Compound, Case, Method, Remark, Isotropic ²⁹Si hyperfine parameter A_iso [MHz], Anisotropic part b of the silicon-29 hyperfine interaction (where A∥ = a + 2b) [MHz]
4H-CSi, "pair made of a chlorine dopant on a carbon site and a vanadium dopant on a silicon site, 4H polytype, charge +1, spin 3/2, on the quasi-cubic site of C and the quasi-cubic site of Si, about Cs symmetry, nucleus: Si with 4 C at 1.88 to 1.90 Å, 5.62 Å from the atom with the most spin", r2SCAN on HSE06 geometries, the isotropic part lacks core polarization, -28.9, -0.66
diamond cubic Si, "Se_Si–Te_Si pair, charge +1, spin 1/2, about C3v symmetry, nucleus: Si with 3 Si at 2.33 to 2.35 Å and 1 Te at 2.57 Å, 4.83 Å from the atom with the most spin, mean of 3 alike", r2SCAN on HSE06 geometries, probably depends on the cell's size; sensitive to the k-mesh; the isotropic part lacks core polarization, -3.13, -1.46
beta-N4Si3, "Mg_Si–P_Si pair, charge +1, spin 1, about C1 symmetry, nucleus: Si with 4 N at 1.72 to 1.74 Å, 3.54 Å from the atom with the most spin", PBEsol on HSE06 geometries, the isotropic part lacks core polarization, 9.21, 0.07